Calculations on orthorhombic RuTa3W [Cmcm, orthorhombic] with DFT (r2SCAN) yield a formation energy from the elements of -0.30 eV atom⁻¹.

Calculations on TaNb2As [I-4] with DFT (r2SCAN) yield a formation energy from the elements of -0.46 eV atom⁻¹.

Calculations on Zr3Pd3Sb4 [I-43d] with DFT (r2SCAN) yield a formation energy from the elements of -0.76 eV atom⁻¹.

Calculations on tetragonal Mn5NiRh4 [P4/mmm, tetragonal] with DFT (r2SCAN) yield a formation energy from the elements of -0.40 eV atom⁻¹.

Calculations on orthorhombic Pt3Ru3V2 [Pmmm, orthorhombic] with DFT (r2SCAN) yield a formation energy from the elements of -0.39 eV atom⁻¹.

Calculations on monoclinic Cs3HO8Se2 [P21/m, monoclinic] with DFT (r2SCAN) yield a formation energy from the elements of -1.39 eV atom⁻¹.

Calculations on orthorhombic BiInZr6 [Amm2, orthorhombic] with DFT (r2SCAN) yield a formation energy from the elements of -0.27 eV atom⁻¹.

Calculations on orthorhombic SiZnZr2 [Amm2, orthorhombic] with DFT (r2SCAN) yield a formation energy from the elements of -0.68 eV atom⁻¹.

With DFT (r2SCAN), we obtain for tetragonal Au2CaGaGe [P4/nmm, tetragonal] a formation energy from the elements of -0.54 eV atom⁻¹.

With DFT (r2SCAN), we obtain for tetragonal CuIn2Nb [P4/mmm, tetragonal] a formation energy from the elements of -0.02 eV atom⁻¹.

Calculations on rhombohedral Cs2O12PaW3 [R-3m, rhombohedral] with DFT (r2SCAN) yield a formation energy from the elements of -2.65 eV atom⁻¹.

Calculations on monoclinic Cl3MoSe [C2/c, monoclinic] with r2SCAN+U+rVV10 yield a formation energy from the elements of -0.88 eV atom⁻¹.